Computed values

rev-vdW-DF2 run on Al(C2H5)3 adsorbed on Al-terminated γ-TiAl(110) precovered with 3.7 N(CH3)2 per nm², in-plane cell area 1.37 nm² (remark: it may split as it lands) finished: longest intra-adsorbate Al-C bond length = 1.99 Å, d(C–C) in the adsorbate = 1.54 Å